Compound	Symmetry	System	Functional	Net moment [μB/atom]
tetragonal BiCuFe	P4/nmm	ε_[001] = +0.8%, uniaxial	r2SCAN meta-GGA	0.91
tetragonal MoNi2Rh	P4/mmm	-	r2SCAN+SOC	0.25
orthorhombic Fe5Ni3PdPt	Amm2	-	HSE06 hybrid DFT	1.84
tetragonal Fe3O8Pb2Y	P4/mmm	same cell size and shape as Ba2YFe3O8	DFT (PBEsol)	0.79
monoclinic F12FeMn3Pb2	C2	-	r2SCAN meta-GGA	1.06
tetragonal FeGePb	P42/mcm	-	DFT (PBEsol)	0.57
Cr2Fe	Fmmm	-	DFT (PBEsol)	0.60
hexagonal CuGeTm	P63mc	ε_[11-20] = -2.4%, uniaxial	HSE06 hybrid DFT	0.67